With scalar-relativistic PBE0, we obtain for the He + S system (two neutral atoms in free space) (lowest-energy electronic solution found, head-on encounter, energy as ECM) (remark: not checked against measurements) a distance of closest approach at 1 eV of 1.813 Å, a distance of closest approach at 3 eV of 1.205 Å, a distance of closest approach at 10 eV of 0.929 Å, a distance of closest approach at 30 eV of 0.730 Å, a distance of closest approach at 100 eV of 0.523 Å and a distance of closest approach at 300 eV of 0.3393 Å.

Calculations on the reaction O-H* + CoCp2 → O-Co(C5H5)* + CpH (CoCp2 = bis(cyclopentadienyl)cobalt) on O-terminated TiN(111) with 1 ML O on the sites of the next N layer and H on 1/3 of the O atoms (lateral cell area: 0.93 nm²) with optB88-vdW//r2SCAN+rVV10 (remark: r2SCAN+rVV10 missed its lab check on barriers; from a constrained structure, not a true saddle) yield an Ea from the adsorbed state of 0.97 eV and a transition-state energy relative to the separated reactants of -0.11 eV.